| Crystal | Method | Remark | Result |
|---|---|---|---|
| the reaction CCHCHCO* → CCCHCO* + H* on Mo(110) | harmonic transition-state theory on optB88-vdW//rev-vdW-DF2 | the same calculation in rev-vdW-DF2 missed its lab check on barriers | log10 kf(200 °C) in s⁻¹ 2.5; log10 kf(300 °C) in s⁻¹ 4.4; log10 kf(400 °C) in s⁻¹ 5.8; 300 °C reverse rate constant per site at unit coverages, log10(k/s⁻¹) 4.0 |
| surface reaction CH₃CH(CH₃)O_ads → CH₃C(CH₃)O_ads + H_ads on single-crystal Ir(111) | harmonic transition-state theory on RPBE//rev-vdW-DF2 | - | log10 kf(200 °C) in s⁻¹ 12.5; log10 kf(300 °C) in s⁻¹ 12.6; log10 kf(400 °C) in s⁻¹ 12.7; 300 °C reverse rate constant per site at unit coverages, log10(k/s⁻¹) 11.8 |
| surface reaction CF₂C(O)CHC(CF)O_ads → CC(O)CHC(CF₂)O_ads + F_ads on single-crystal Cu(111) | harmonic transition-state theory on optB88-vdW//rev-vdW-DF2 | the same calculation in rev-vdW-DF2 missed its lab check on barriers | log10 kf(200 °C) in s⁻¹ 7.5; log10 kf(300 °C) in s⁻¹ 8.6; log10 kf(400 °C) in s⁻¹ 9.4; 300 °C reverse rate constant per site at unit coverages, log10(k/s⁻¹) 5.5 |
| the reaction CH3CO* → CH2CO* + H* on Ni(111) | harmonic transition-state theory on rev-vdW-DF2 | this method missed its lab check on barriers | log10 kf(200 °C) in s⁻¹ 5.4; log10 kf(300 °C) in s⁻¹ 6.6; log10 kf(400 °C) in s⁻¹ 7.5; 300 °C reverse rate constant per site at unit coverages, log10(k/s⁻¹) 7.9 |
| surface reaction RuH(PF₃)₄_ads → Ru(PF₃)₄_ads + H_ads on single-crystal Ru(0001) | harmonic transition-state theory on RPBE//rev-vdW-DF2 | a bond is so stretched that an adsorbate may be little more than its pieces; the barrier may be too low, as DFT didn't follow the whole path | log10 kf(200 °C) in s⁻¹ 7.9; log10 kf(300 °C) in s⁻¹ 8.8; log10 kf(400 °C) in s⁻¹ 9.4 |
| the reaction MoO2Cl2* → MoO2Cl* + Cl* on Si-terminated tetragonal MoSi2(112) | harmonic transition-state theory on optB88-vdW//rev-vdW-DF2 | the same calculation in rev-vdW-DF2 missed its lab check on barriers | log10 kf(200 °C) in s⁻¹ 10.5; log10 kf(300 °C) in s⁻¹ 10.9; log10 kf(400 °C) in s⁻¹ 11.2; log10 of the reactive sticking coefficient at 300 °C 0.0 |
| SiHOCH₃_ads → SiOCH₃_ads + H_ads on silicon-terminated TaSi₂(101̄2) | harmonic transition-state theory on r2SCAN+rVV10//rev-vdW-DF2 | the same calculation in rev-vdW-DF2 missed its lab check on barriers; the surface itself rearranges | log10 kf(200 °C) in s⁻¹ 12.7; log10 kf(300 °C) in s⁻¹ 12.8; log10 kf(400 °C) in s⁻¹ 12.9 |
| CH₃C(CH₂)CH₃_ads → CH₃C(CH₂)CH₂_ads + H_ads on aluminum-terminated RuAl(100) | harmonic transition-state theory on RPBE//rev-vdW-DF2 | - | log10 kf(200 °C) in s⁻¹ 2.3; log10 kf(300 °C) in s⁻¹ 4.2; log10 kf(400 °C) in s⁻¹ 5.5; 300 °C reverse rate constant per site at unit coverages, log10(k/s⁻¹) 1.2; log10 of the reactive sticking coefficient at 300 °C -13.1 |